Simulation summary

gaseous S3 (name: trisulfur) was studied in CCSD(T)//ωB97X-D3(BJ) (remark: not checked against measurements; spin-contaminated), where its adiabatic ionization potential with rearrangement of the cation equals 9.15 eV and its EA_v equals 2.24 eV. gaseous CrBr3 (name: chromium tribromide) was studied in r2SCAN-D4//ωB97X-D3(BJ) (remark: not checked against measurements; a ground state's spin is unsure), where its adiabatic IP equals 9.27 eV.